Calculated properties

the gas-phase dissociation GaMe2(NHMe) → GaMe2 + NHMe / r²SCAN-D4//ωB97X-D3(BJ) (remark: not checked against measurements) / bond dissociation energy at 0 K: 3.44 eV
gas-phase MoOF4 fragmenting into MoOF3 and atomic fluorine / B2GP-PLYP-D3(BJ)//ωB97X-D3(BJ) (remark: not checked against measurements) / bond dissociation energy at 0 K: 4.45 eV
gas-phase IrS2 fragmenting into IrS and atomic sulfur / CCSD(T)//ωB97X-D3(BJ) (remark: not checked against measurements; some of this molecule's thresholds have a large triples correction) / bond dissociation energy at 0 K: 4.08 eV
gas-phase dissociation BH(NEtMe) → BH + NEtMe / CCSD(T)//ωB97X-D3(BJ) (remark: not checked against measurements) / bond dissociation energy at 0 K: 4.51 eV